Computed values

According to r2SCAN+rVV10 with HSE06 band edges, an YNi2(100) contact to hexagonal GaN(10-10) (remark: this method failed a lab check: a barrier's change between two metals on one substrate) has an electron barrier of 0.988 eV and a hole barrier of 2.21 eV.
According to r2SCAN with HSE06 band edges, a film of AuAl2 on AlGaAs2(001) (remark: this method failed a lab check: a barrier's change between two contacts on one III–V crystal; this method failed a lab check: a barrier's change between two nitrides or other such compounds on Si or Ge) has an electron barrier of 1.13 eV and a hole barrier of 0.609 eV.